DFT results

When cubic Mn2IrIn [#216] is calculated with r2SCAN (remark: not the ground state), the crystallographic density Dx is 10.88 g/cm³, the average distance from each atom to its closest neighbor is 2.744 Å, the a-axis length is 6.338 Å and the average Ir-site bond length (8 nearest neighbors) is 2.744 Å.